Within transition-state theory on r2SCAN+rVV10, the etch step (*Si)(*SiH)2Si(CH3) + H2O(g) → (*Si)(*SiH)Si(CH3)(OH) + *SiH2 (H2O breaking the Si-Si chain bond) on Si(110), with one H on each top Si atom (1.25 nm² cell) (remark: this method missed its lab check on barriers) is found to have a log10 of the rate of passage through the TS in s⁻¹ per free site from the gas-phase reactant at 1 Torr and 25 °C of -35.7, a log10 of the rate of passage through the TS in s⁻¹ per free site from the gas-phase reactant at 1 Torr and 250 °C of -19.6, a log10 of the rate of passage through the TS in s⁻¹ per free site from the gas-phase reactant at 1 Torr and 600 °C of -10.8, a log10 of the rate constant in s⁻¹ for reaction from the adsorbed state at 25 °C of -29.9 and a log10 of the rate constant in s⁻¹ for reaction from the adsorbed state at 250 °C of -13.0.

The reaction O-Cu(dmap)* + H2 → O-CuH* + Hdmap (co-reactant's ligand exchange; following O-H* + Cu(dmap)2 → O-Cu(dmap)* + Hdmap; the grafted Cu is bonded to one O and one OH of the surface; dmap = 1-dimethylamino-2-propoxo) on hydroxylated α-cristobalite SiO2(101) with 4.9 single silanols per nm² (1.63 nm² cell) was studied in transition-state theory on RPBE//r2SCAN+rVV10 (remark: r2SCAN+rVV10 missed its lab check on barriers; the reference surface relaxed to a lower form), where its log rate (base 10, s⁻¹ per free site) with the gas at 1 Torr as the initial state, at 100 °C equals -11.4, its log rate (base 10, s⁻¹ per free site) with the gas at 1 Torr as the initial state, at 200 °C equals -8.1, its log rate (base 10, s⁻¹ per free site) with the gas at 1 Torr as the initial state, at 300 °C equals -6.0 and its log rate (base 10, s⁻¹ per free site) with the gas at 1 Torr as the initial state, at 400 °C equals -4.5.

The reaction O-H* + Si2Cl6 → O-Si(SiCl3)Cl2* + HCl (first ligand exchange; SiCl3 = trichlorosilyl) on AlN(10-10), outermost Al atoms each bonded to one OH, outermost N atoms each bonded to one H (0.93 nm² cell) was studied in transition-state theory on ωB97M-V//r2SCAN+rVV10 (remark: r2SCAN+rVV10 missed its lab check on barriers; a barrierless path may exist; a lower path may exist), where its log rate (base 10, s⁻¹ per free site) with the gas at 1 Torr as the initial state, at 100 °C equals 2.7, its log rate (base 10, s⁻¹ per free site) with the gas at 1 Torr as the initial state, at 200 °C equals 2.0, its log rate (base 10, s⁻¹ per free site) with the gas at 1 Torr as the initial state, at 300 °C equals 1.5, its log rate (base 10, s⁻¹ per free site) with the gas at 1 Torr as the initial state, at 400 °C equals 1.2, its log10 of the rate constant in s⁻¹ from the adsorbed state at 100 °C equals 5.8 and its log10 of the rate constant in s⁻¹ from the adsorbed state at 200 °C equals 7.1.

Within transition-state theory on RPBE//r2SCAN+rVV10, the etch step (*Ge)2(*GeH)Si(OH) + H2O(g) → (*Ge)(*GeH)Si(OH)2 + *GeH (H2O breaking the Si-Ge back bond) on Si0.5Ge0.5(100) with coadsorbed OH (on every dimer Si) and H (on every dimer Ge) in an alternating-side pattern along the row (at the Si that starts bonded to O at 1.66, Ge at 2.38, Ge at 2.39 and Ge at 2.46 Å, whose 2.39 Å bond breaks, 1.22 nm² cell) (remark: r2SCAN+rVV10 missed its lab check on barriers; one random arrangement of the alloy) is found to have a log10 of the rate of passage through the TS in s⁻¹ per free site from the gas-phase reactant at 1 Torr and 25 °C of -21.6, a log10 of the rate of passage through the TS in s⁻¹ per free site from the gas-phase reactant at 1 Torr and 250 °C of -11.7, a log10 of the rate of passage through the TS in s⁻¹ per free site from the gas-phase reactant at 1 Torr and 600 °C of -6.4 and a log10 of the rate constant in s⁻¹ for reaction from the adsorbed state at 25 °C of -13.6.

Within transition-state theory on RPBE//r2SCAN+rVV10, the reaction Zn(C2H5)2(g) + H* → ZnC2H5* + C2H6(g) (exchange with a surface group; the molecule's C atom bonds to the surface group's H atom, and the rest of the molecule stays on the surface) at a surface P atom on H-covered In0.5Ga0.5P(001)-2×2 (one H on each dimer, 1.28 nm² cell) (remark: not checked against measurements; one random arrangement of the alloy) is found to have a lg(r/s⁻¹) per vacant site for reaction from the gas phase at 400 °C and 1 Torr of -6.6, a lg(r/s⁻¹) per vacant site for reaction from the gas phase at 550 °C and 1 Torr of -5.1 and a lg(r/s⁻¹) per vacant site for reaction from the gas phase at 700 °C and 1 Torr of -4.0.

The reaction O-SiH3* + H2O → O-SiH2(OH)* + H2 (co-reactant's ligand exchange; following O-H* + SiH3(NiPr2) → O-SiH3* + HNiPr2; the grafted Si is bonded to two O of the surface) on hydroxylated monoclinic HfO2(-111), with 2.3 terminal OH and 2.3 bridging OH per nm² (1.31 nm² cell) was studied in transition-state theory on rev-vdW-DF2//r2SCAN+rVV10 (remark: r2SCAN+rVV10 missed its lab check on barriers; a higher saddle may lie on the way; the barrier may be largely the molecule's release from another site), where its lg(r/s⁻¹) per vacant site for reaction from the gas phase at 300 °C and 1 Torr equals 4.4, its lg(r/s⁻¹) per vacant site for reaction from the gas phase at 400 °C and 1 Torr equals 4.1, its log10 of the rate constant (s⁻¹) for reaction from the adsorbed state at 100 °C equals 0.9, its log10 of the rate constant (s⁻¹) for reaction from the adsorbed state at 200 °C equals 3.5, its log10 of the rate constant (s⁻¹) for reaction from the adsorbed state at 300 °C equals 5.3 and its log10 of the rate constant (s⁻¹) for reaction from the adsorbed state at 400 °C equals 6.5.

Within transition-state theory on rev-vdW-DF2//r2SCAN+rVV10, the reaction B2H6 → H* + B2H5* (dissociative adsorption) on bare Al(111) (1.10 nm² cell) (remark: r2SCAN+rVV10 missed its lab check on barriers) is found to have a log rate (base 10, s⁻¹ per free site) with the gas at 1 Torr as the initial state, at 100 °C of -7.1, a log rate (base 10, s⁻¹ per free site) with the gas at 1 Torr as the initial state, at 200 °C of -5.0, a log rate (base 10, s⁻¹ per free site) with the gas at 1 Torr as the initial state, at 300 °C of -3.6, a log rate (base 10, s⁻¹ per free site) with the gas at 1 Torr as the initial state, at 400 °C of -2.6, a log10 of the rate constant in s⁻¹ from the adsorbed state at 100 °C of -0.3 and a log10 of the rate constant in s⁻¹ from the adsorbed state at 200 °C of 2.3.

Within transition-state theory on r2SCAN+rVV10, the reaction GeH4(g) → GeH3* + H* (dissociative adsorption; GeH3 goes to the C atom and H to the Si atom) at two bonded surface atoms (bare Si and bare C) on otherwise H-capped (11-20) surface of the 4H polytype of SiC (1.07 nm² cell) (remark: this method missed its lab check on barriers) is found to have a lg(r/s⁻¹) per vacant site for reaction from the gas phase at 1100 °C and 1 Torr of 3.0, a lg(r/s⁻¹) per vacant site for reaction from the gas phase at 1350 °C and 1 Torr of 3.0, a lg(r/s⁻¹) per vacant site for reaction from the gas phase at 1600 °C and 1 Torr of 3.1 and a log10 of the rate constant (s⁻¹) for reaction from the adsorbed state at 1100 °C of 10.4.

The ligand transfer O* + GeF4 → O-GeF3* + F*, which hands F to a top Mo atom (originally bonded to 6 O) on α-MoO3 (010), clean surface (1.29 nm² cell) was studied in transition-state theory on rev-vdW-DF2//r2SCAN+rVV10 (remark: not checked against measurements; the slab may be too thin), where its lg(r/s⁻¹) per free surface site at 150 °C, starting from the gas at a pressure of 1 Torr equals -6.8, its lg(r/s⁻¹) per free surface site at 250 °C, starting from the gas at a pressure of 1 Torr equals -5.4, its lg(r/s⁻¹) per free surface site at 350 °C, starting from the gas at a pressure of 1 Torr equals -4.4, its log10 of the rate constant (s⁻¹) from the adsorbed state at 150 °C equals 2.3, its log10 of the rate constant (s⁻¹) from the adsorbed state at 250 °C equals 4.1 and its log10 of the rate constant (s⁻¹) from the adsorbed state at 350 °C equals 5.3.

The ligand transfer F* + Ga(CH3)3 → CH3* + GaF(CH3)2, which hands CH3 to a top Zr atom (originally bonded to 6 F) on beta-ZrF4 (100) (1.54 nm² cell) was studied in transition-state theory on rev-vdW-DF2//r2SCAN+rVV10 (remark: r2SCAN+rVV10 missed its lab check on barriers; a higher saddle may lie on the way; a lower path may exist; the products lie above the transition state), where its lg(r/s⁻¹) per free surface site at 150 °C, starting from the gas at a pressure of 1 Torr equals 3.3, its lg(r/s⁻¹) per free surface site at 250 °C, starting from the gas at a pressure of 1 Torr equals 2.4, its lg(r/s⁻¹) per free surface site at 350 °C, starting from the gas at a pressure of 1 Torr equals 1.8, its log10 of the rate constant (s⁻¹) from the adsorbed state at 150 °C equals 10.3, its log10 of the rate constant (s⁻¹) from the adsorbed state at 250 °C equals 10.7 and its log10 of the rate constant (s⁻¹) from the adsorbed state at 350 °C equals 10.9.

The etch step (*C)2(*CF)CF + F(g) → (*C)2CF2 + *CF• (F• breaking the C-C dimer bond) on 2×1 dimer-reconstructed diamond(100) surface, one F per dimer atom (1.01 nm² cell) was studied in transition-state theory on HSE06-D3(BJ)//r2SCAN+rVV10 with a ωB97M-V cluster correction (remark: r2SCAN+rVV10 missed its lab check on barriers; semilocal DFT tends to lower or remove radicals' barriers), where its lg(r/s⁻¹) per free surface site at 25 °C, starting from the gas at a pressure of 1 Torr equals -44.8, its lg(r/s⁻¹) per free surface site at 250 °C, starting from the gas at a pressure of 1 Torr equals -24.0 and its lg(r/s⁻¹) per free surface site at 600 °C, starting from the gas at a pressure of 1 Torr equals -12.9.

The etch step (*Ge)2GeBr2 + HCl(g) → (*Ge)GeBr2Cl + *GeH (HCl breaking the Ge-Ge back bond; once the site has reacted with 1 Br2) on germanium (100) surface in the 2×1 reconstruction with one bromine atom at each end of every dimer (1.28 nm² cell) was studied in transition-state theory on HSE06-D3(BJ)//r2SCAN+rVV10 (remark: r2SCAN+rVV10 missed its lab check on barriers; includes the strain of a crowded layer; one ligand starts as a bridge to another atom; other bonds change too), where its log10 of the rate of passage through the TS in s⁻¹ per free site from the gas-phase reactant at 1 Torr and 25 °C equals -15.4, its log10 of the rate of passage through the TS in s⁻¹ per free site from the gas-phase reactant at 1 Torr and 250 °C equals -7.5 and its log10 of the rate of passage through the TS in s⁻¹ per free site from the gas-phase reactant at 1 Torr and 600 °C equals -3.1.

The ligand transfer F* + SiCl3(CH3) → Cl* + SiFCl2(CH3), which hands Cl to a top La atom (originally bonded to 9 F) on LaF3(0001) facet (1.33 nm² cell) was studied in transition-state theory on ωB97M-V//r2SCAN+rVV10 (remark: r2SCAN+rVV10 missed its lab check on barriers; other bonds change too), where its lg(r/s⁻¹) per free surface site at 250 °C, starting from the gas at a pressure of 1 Torr equals 4.1, its lg(r/s⁻¹) per free surface site at 350 °C, starting from the gas at a pressure of 1 Torr equals 3.6, its log10 of the rate constant (s⁻¹) from the adsorbed state at 150 °C equals 10.0, its log10 of the rate constant (s⁻¹) from the adsorbed state at 250 °C equals 10.6 and its log10 of the rate constant (s⁻¹) from the adsorbed state at 350 °C equals 11.0.

The reaction O-H* + Si2Cl6 → O-Si(SiCl3)Cl2* + HCl (first ligand exchange; SiCl3 = trichlorosilyl) on GaAs(110), outermost Ga atoms each bonded to one OH, outermost As atoms each bonded to one H (1.35 nm² cell) was studied in transition-state theory on rev-vdW-DF2//r2SCAN+rVV10 (remark: r2SCAN+rVV10 missed its lab check on barriers; a lower path may exist), where its log rate (base 10, s⁻¹ per free site) with the gas at 1 Torr as the initial state, at 100 °C equals 3.0, its log rate (base 10, s⁻¹ per free site) with the gas at 1 Torr as the initial state, at 200 °C equals 2.1, its log rate (base 10, s⁻¹ per free site) with the gas at 1 Torr as the initial state, at 300 °C equals 1.6 and its log rate (base 10, s⁻¹ per free site) with the gas at 1 Torr as the initial state, at 400 °C equals 1.2.

Within transition-state theory on ωB97M-V//r2SCAN+rVV10, the etch step CH3F(g) → CH3 (on 1 S) + F (on 1 Zn) (CH3F breaking its C-F bond) on zinc blende ZnS(110), unpassivated (1.22 nm² cell) (remark: not checked against measurements) is found to have a lg(r/s⁻¹) per free surface site at 25 °C, starting from the gas at a pressure of 1 Torr of -13.6, a lg(r/s⁻¹) per free surface site at 250 °C, starting from the gas at a pressure of 1 Torr of -7.0, a lg(r/s⁻¹) per free surface site at 600 °C, starting from the gas at a pressure of 1 Torr of -3.3, a log10 of the rate constant (s⁻¹) from the adsorbed state at 25 °C of -11.0, a log10 of the rate constant (s⁻¹) from the adsorbed state at 250 °C of -1.5 and a log10 of the rate constant (s⁻¹) from the adsorbed state at 600 °C of 3.7.

Within transition-state theory on RPBE//r2SCAN+rVV10, the reaction Ga(CH3)3(g) → Ga(CH3)2* + CH3* (dissociative adsorption; Ga(CH3)2 goes to the P atom and CH3 to the In atom) at two bonded surface atoms (bare In and bare P) on clean InP(111)A-2×2 (1.80 nm² cell) (remark: r2SCAN+rVV10 missed its lab check on barriers) is found to have a log rate (base 10, s⁻¹ per free site) with the gas at 1 Torr as the initial state, at 400 °C of -4.9, a log rate (base 10, s⁻¹ per free site) with the gas at 1 Torr as the initial state, at 550 °C of -4.1 and a log rate (base 10, s⁻¹ per free site) with the gas at 1 Torr as the initial state, at 700 °C of -3.5.

The reaction H2Se(g) → SeH* + H* (dissociative adsorption; SeH goes to the In atom and H to the As atom) at two bonded surface atoms (bare In and bare As) on clean InAs(110) (1.57 nm² cell) was studied in transition-state theory on ωB97M-V//r2SCAN+rVV10 (remark: r2SCAN+rVV10 missed its lab check on barriers), where its log rate (base 10, s⁻¹ per free site) with the gas at 1 Torr as the initial state, at 400 °C equals 0.4, its log rate (base 10, s⁻¹ per free site) with the gas at 1 Torr as the initial state, at 550 °C equals 0.8, its log rate (base 10, s⁻¹ per free site) with the gas at 1 Torr as the initial state, at 700 °C equals 1.1, its log10 of the rate constant in s⁻¹ from the adsorbed state at 400 °C equals 6.1, its log10 of the rate constant in s⁻¹ from the adsorbed state at 550 °C equals 7.3 and its log10 of the rate constant in s⁻¹ from the adsorbed state at 700 °C equals 8.2.

The ligand transfer F* + AlCl(CH3)2 → CH3* + AlFCl(CH3), which hands CH3 to a top Ti atom (originally bonded to 4 O and 2 F) on fluorinated anatase TiO2(101) at an F density of 10.3 per nm² (1.16 nm² cell) was studied in transition-state theory on rev-vdW-DF2//r2SCAN+rVV10 (remark: r2SCAN+rVV10 missed its lab check on barriers; a higher saddle may lie on the way; the path was followed in a higher electronic state; the products lie above the transition state), where its lg(r/s⁻¹) per free surface site at 150 °C, starting from the gas at a pressure of 1 Torr equals -2.3, its lg(r/s⁻¹) per free surface site at 250 °C, starting from the gas at a pressure of 1 Torr equals -2.0 and its lg(r/s⁻¹) per free surface site at 350 °C, starting from the gas at a pressure of 1 Torr equals -1.9.

Within transition-state theory on RPBE//r2SCAN+rVV10, the reaction O-InMe(dmp)* + H2O → O-In(OH)(dmp)* + CH4 (co-reactant's ligand exchange; following O-H* + InMe2(dmp) → O-InMe(dmp)* + CH4; the grafted In is bonded to two OH of the surface; dmp = 3-dimethylaminopropyl) on hydroxylated rutile SnO2(110) with 4.7 terminal and 4.7 bridging OH groups per nm² (1.29 nm² cell) (remark: r2SCAN+rVV10 missed its lab check on barriers; a higher saddle may lie on the way; a lower path may exist; sensitive to the slab's thickness) is found to have a log rate (base 10, s⁻¹ per free site) with the gas at 1 Torr as the initial state, at 100 °C of -13.9, a log rate (base 10, s⁻¹ per free site) with the gas at 1 Torr as the initial state, at 200 °C of -10.5, a log rate (base 10, s⁻¹ per free site) with the gas at 1 Torr as the initial state, at 300 °C of -8.3, a log rate (base 10, s⁻¹ per free site) with the gas at 1 Torr as the initial state, at 400 °C of -6.7, a log10 of the rate constant in s⁻¹ from the adsorbed state at 100 °C of -6.3 and a log10 of the rate constant in s⁻¹ from the adsorbed state at 200 °C of -2.3.

Within transition-state theory on rev-vdW-DF2//r2SCAN+rVV10, the reaction N2H4(g) + H* → N2H3* + H2(g) (exchange with a surface group; the molecule's H atom bonds to the surface group's H atom, and the rest of the molecule stays on the surface) at a surface Ga atom on otherwise bare GaN(10-10) (1.32 nm² cell) (remark: not checked against measurements) is found to have a log rate (base 10, s⁻¹ per free site) with the gas at 1 Torr as the initial state, at 700 °C of 2.0, a log rate (base 10, s⁻¹ per free site) with the gas at 1 Torr as the initial state, at 900 °C of 2.0, a log rate (base 10, s⁻¹ per free site) with the gas at 1 Torr as the initial state, at 1100 °C of 1.9, a log10 of the rate constant in s⁻¹ from the adsorbed state at 700 °C of 4.3, a log10 of the rate constant in s⁻¹ from the adsorbed state at 900 °C of 5.9 and a log10 of the rate constant in s⁻¹ from the adsorbed state at 1100 °C of 7.0.

The reaction NH3 → NH2* + H* (dissociative adsorption) on bare Cu(110) (1.08 nm² cell) was studied in transition-state theory on r2SCAN+rVV10 (remark: this method missed its lab check on barriers), where its log rate (base 10, s⁻¹ per free site) with the gas at 1 Torr as the initial state, at 300 °C equals -0.2, its log rate (base 10, s⁻¹ per free site) with the gas at 1 Torr as the initial state, at 400 °C equals 0.3, its log10 of the rate constant in s⁻¹ from the adsorbed state at 100 °C equals -4.8, its log10 of the rate constant in s⁻¹ from the adsorbed state at 200 °C equals -1.3, its log10 of the rate constant in s⁻¹ from the adsorbed state at 300 °C equals 1.1 and its log10 of the rate constant in s⁻¹ from the adsorbed state at 400 °C equals 2.7.

Within transition-state theory on HSE06-D3(BJ)//r2SCAN+rVV10, the reaction Si3H8(g) + H* → Si2H5* + SiH4(g) (exchange with a surface group; the molecule's Si atom gives one of its own H atoms to the leaving group, and takes the surface's) at a surface Sn atom next to Ge on H-covered Ge(001)-2×1 (2.56 nm² cell) (remark: not checked against measurements; a lower path may exist) is found to have a log rate (base 10, s⁻¹ per free site) with the gas at 1 Torr as the initial state, at 300 °C of -8.4, a log rate (base 10, s⁻¹ per free site) with the gas at 1 Torr as the initial state, at 400 °C of -6.9, a log rate (base 10, s⁻¹ per free site) with the gas at 1 Torr as the initial state, at 500 °C of -5.8, a log10 of the rate constant in s⁻¹ from the adsorbed state at 300 °C of -1.9, a log10 of the rate constant in s⁻¹ from the adsorbed state at 400 °C of 0.3 and a log10 of the rate constant in s⁻¹ from the adsorbed state at 500 °C of 2.0.

The reaction GeH4(g) + NH2* → NH(GeH3)* + H2(g) (exchange with a surface group; the two bonds swap partners) at a surface In atom on otherwise bare InN(10-10) (a neighbouring N bears H, 1.61 nm² cell) was studied in transition-state theory on RPBE//r2SCAN+rVV10 (remark: not checked against measurements; the surface rearranged as it relaxed), where its log rate (base 10, s⁻¹ per free site) with the gas at 1 Torr as the initial state, at 400 °C equals -3.3, its log rate (base 10, s⁻¹ per free site) with the gas at 1 Torr as the initial state, at 550 °C equals -2.1 and its log rate (base 10, s⁻¹ per free site) with the gas at 1 Torr as the initial state, at 700 °C equals -1.3.

The ligand transfer F* + TiCl4 → Cl* + TiFCl3, which hands Cl to a top Sn atom (originally bonded to 6 F; already with 1 Cl in place of as many F) on SnF4(001) facet (1.65 nm² cell) was studied in transition-state theory on r2SCAN+rVV10 (remark: this method missed its lab check on barriers; a lower path may exist; the products lie above the transition state; the saddle may be that of another motion), where its lg(r/s⁻¹) per free surface site at 150 °C, starting from the gas at a pressure of 1 Torr equals -4.8, its lg(r/s⁻¹) per free surface site at 250 °C, starting from the gas at a pressure of 1 Torr equals -4.0, its lg(r/s⁻¹) per free surface site at 350 °C, starting from the gas at a pressure of 1 Torr equals -3.4, its log10 of the rate constant (s⁻¹) from the adsorbed state at 150 °C equals 2.4, its log10 of the rate constant (s⁻¹) from the adsorbed state at 250 °C equals 4.0 and its log10 of the rate constant (s⁻¹) from the adsorbed state at 350 °C equals 5.1.

The reaction Cr(CO)6 → Cr(CO)5* + CO (neutral ligand's displacement) on α-phase Al2O3(0001) surface after hydroxylation, with an areal density of bridging OH of 15.3 nm⁻² (1.37 nm² cell) was studied in transition-state theory on RPBE//r2SCAN+rVV10 (remark: not checked against measurements; the saddle may be that of another motion), where its log rate (base 10, s⁻¹ per free site) with the gas at 1 Torr as the initial state, at 100 °C equals -25.5, its log rate (base 10, s⁻¹ per free site) with the gas at 1 Torr as the initial state, at 200 °C equals -19.6, its log rate (base 10, s⁻¹ per free site) with the gas at 1 Torr as the initial state, at 300 °C equals -15.8 and its log rate (base 10, s⁻¹ per free site) with the gas at 1 Torr as the initial state, at 400 °C equals -13.0.

Within transition-state theory on HSE06-D3(BJ)//r2SCAN+rVV10 with a ωB97M-V cluster correction, the reaction N-SiH(NH2)(NMe2)* + NH3 → N-SiH(NH2)2* + HNMe2 (co-reactant's ligand exchange; following N-H* + SiH(NMe2)3 → N-SiH(NMe2)2* + HNMe2 and then N-SiH(NMe2)2* + NH3 → N-SiH(NH2)(NMe2)* + HNMe2; the grafted Si is bonded to one NH of the surface) on β-Si3N4(0001) surface with 6.0 NH2/nm² and 6.0 NH/nm² (1.50 nm² cell) (remark: r2SCAN+rVV10 missed its lab check on barriers) is found to have a lg(r/s⁻¹) per vacant site for reaction from the gas phase at 100 °C and 1 Torr of -14.1, a lg(r/s⁻¹) per vacant site for reaction from the gas phase at 200 °C and 1 Torr of -10.8, a lg(r/s⁻¹) per vacant site for reaction from the gas phase at 300 °C and 1 Torr of -8.6, a lg(r/s⁻¹) per vacant site for reaction from the gas phase at 400 °C and 1 Torr of -7.1, a log10 of the rate constant (s⁻¹) for reaction from the adsorbed state at 100 °C of -8.5 and a log10 of the rate constant (s⁻¹) for reaction from the adsorbed state at 200 °C of -4.4.

The ligand transfer F* + HI → I* + HF, which hands I to a top Hf atom (originally bonded to 6 F) on HfF4(100) facet (1.52 nm² cell) was studied in transition-state theory on ωB97M-V//r2SCAN+rVV10 (remark: r2SCAN+rVV10 missed its lab check on barriers; a lower path may exist; the products lie above the transition state), where its lg(r/s⁻¹) per free surface site at 150 °C, starting from the gas at a pressure of 1 Torr equals -0.5, its lg(r/s⁻¹) per free surface site at 250 °C, starting from the gas at a pressure of 1 Torr equals 0.0, its lg(r/s⁻¹) per free surface site at 350 °C, starting from the gas at a pressure of 1 Torr equals 0.3, its log10 of the rate constant (s⁻¹) from the adsorbed state at 150 °C equals 2.8, its log10 of the rate constant (s⁻¹) from the adsorbed state at 250 °C equals 4.6 and its log10 of the rate constant (s⁻¹) from the adsorbed state at 350 °C equals 5.8.

The etch step F2(g) → F (on 1 O) + F (on 1 W) (F2 breaking its F-F bond) on bare m-WO3(001) surface (1.08 nm² cell) was studied in transition-state theory on ωB97M-V//r2SCAN+rVV10 (remark: not checked against measurements; a lower path may exist), where its lg(r/s⁻¹) per free surface site at 25 °C, starting from the gas at a pressure of 1 Torr equals -8.9, its lg(r/s⁻¹) per free surface site at 250 °C, starting from the gas at a pressure of 1 Torr equals -4.3, its lg(r/s⁻¹) per free surface site at 600 °C, starting from the gas at a pressure of 1 Torr equals -1.7, its log10 of the rate constant (s⁻¹) from the adsorbed state at 25 °C equals -2.0 and its log10 of the rate constant (s⁻¹) from the adsorbed state at 250 °C equals 3.7.

The ligand transfer F* + SiCl4 → Cl* + SiFCl3, which hands Cl to a top Ga atom (originally bonded to 5 F) on amorphous GaF3 (1.39 nm² cell) was studied in transition-state theory on RPBE//r2SCAN+rVV10 (remark: r2SCAN+rVV10 missed its lab check on barriers; one site of one small amorphous model), where its lg(r/s⁻¹) per free surface site at 150 °C, starting from the gas at a pressure of 1 Torr equals -8.9, its lg(r/s⁻¹) per free surface site at 250 °C, starting from the gas at a pressure of 1 Torr equals -7.1 and its lg(r/s⁻¹) per free surface site at 350 °C, starting from the gas at a pressure of 1 Torr equals -5.8.

Within transition-state theory on RPBE//r2SCAN+rVV10, the etch step CH3F(g) → CH3 (on 1 O) + F (on 2 Zr) (CH3F breaking its C-F bond) on pristine monoclinic ZrO2(001) (1.07 nm² cell) (remark: not checked against measurements; the surface is metastable, as it has a lower form) is found to have a log10 of the rate of passage through the TS in s⁻¹ per free site from the gas-phase reactant at 1 Torr and 250 °C of -10.6 and a log10 of the rate of passage through the TS in s⁻¹ per free site from the gas-phase reactant at 1 Torr and 600 °C of -5.3.

The ligand transfer O* + SOBr2 → O-SOBr* + Br*, which hands Br to a top Mg atom (originally bonded to 5 O) on bare MgO(100) (1.41 nm² cell) was studied in transition-state theory on rev-vdW-DF2//r2SCAN+rVV10 (remark: not checked against measurements; the ligand ends on another atom), where its lg(r/s⁻¹) per free surface site at 350 °C, starting from the gas at a pressure of 1 Torr equals 4.2, its log10 of the rate constant (s⁻¹) from the adsorbed state at 150 °C equals 5.1, its log10 of the rate constant (s⁻¹) from the adsorbed state at 250 °C equals 6.5 and its log10 of the rate constant (s⁻¹) from the adsorbed state at 350 °C equals 7.5.